First-principles data

[PET-OMat-S (machine-learned potential)] D022 tantalum trialuminide in I4/mmm: formation energy from the elements = -0.32 eV atom⁻¹; vs measured: formation enthalpy -95.3 kJ/mol (298 K, Knudsen effusion mass spectrometry)
[r²SCAN+SOC] F6 Ni2 Pb1 in P-31m: net spin moment = 0.44 Bohr magnetons per atom
[GGA-PBEsol] Ag4 In3 Ni1 in P2/m: near-Fermi-level density of states (DOS, window half-width ≈ 0.2 eV) = 0.332 states/eV per atom
[HSE] Ba1 Cu1 Zn3 in Pm-3m (remark: without LO-TO splitting): ω_max(Γ) = 240 cm^-1
[HSE06+D3(BJ)] Ga2 In2 S1 Se5 in Cm: computed bandgap = 1.05 eV
[WC] Sr2Ca2SiGe in Imma, +3% biaxial strain in the (001) plane: harmonic mean of the directional hole effective masses = 0.474 m0
[PET-MAD-S 1.6 (machine-learned potential)] Cs2TeAt6 in I4/mmm: bulk modulus K = 7 GPa
[PET-OMat-S (machine-learned potential)] C1 Ge7 in Pmm2: frequency of the lowest Γ-point optical mode (negative values denote imaginary frequencies) = 63.74 cm^-1